First-principles data

Q: What does PBEsol give for Hf4ZnSn (P4/mmm) (m/n superlattice, m = 1, n = 1)?
A: The mean atomic volume is 20.3 Å3/atom.